{"compound": "tetragonal ordered Cd0.25Hg0.75Se", "space_group": "#111", "system": "Ga substituting for Hg (GaHg) (site 2 of 2), (001)-oriented, in-plane biaxial strain of -0.5%, 1 of 12 sites doped", "method": "r2SCAN+D3(BJ)", "remark": "doubtful: it includes the strain energy of another functional's geometry", "substitution energy E_sub [eV]": -0.6}
{"compound": "Cd3SeTe2", "space_group": "P3m1", "method": "PBE+D3", "calculated width of the largest electronic gap close to EF [eV]": 0.321, "calculated ε(lowest unoccupied) − ε(highest occupied) [eV]": 0.321}
{"compound": "monoclinic SnGeSi4O12", "space_group": "#5", "method": "SevenNet-0 (machine-learned potential)", "volume per atom [Å^3/atom]": 14}
{"compound": "rock-salt SnSe", "space_group": "Fm-3m", "system": "(001) surface, 6.0 Å film", "method": "PBEsol", "remark": "doubtful: it includes the strain energy of another functional's geometry", "surface energy per unit area [J m⁻²]": 0.2}
{"compound": "B2 InPd (110)", "system": "film 9.2 angstroms in thickness", "method": "MACE-MPA-0 (machine-learned potential)", "surface energy per unit area [J m⁻²]": 0.7}
{"compound": "orthorhombic lead tin sulfide (PbSnS2)", "space_group": "#38", "system": "(010) slab, film 10.2 angstroms in thickness", "method": "PET-OMAD-S (machine-learned potential)", "surface energy per unit area [J m⁻²]": 0.5}
{"compound": "tetragonal NiLaBN (001)", "space_group": "#129", "system": "film 7.4 angstroms in thickness", "method": "PBEsol", "vacuum work function [eV]": 2.1}
{"compound": "gallium phosphide (GaP)", "system": "(110) slab, film 3.8 angstroms in thickness", "method": "HSE06", "calculated min. direct gap [eV]": 2.838, "experiment": "bulk GaP (F-43m): smallest direct gap 2.78 eV (298 K, at zone centre)"}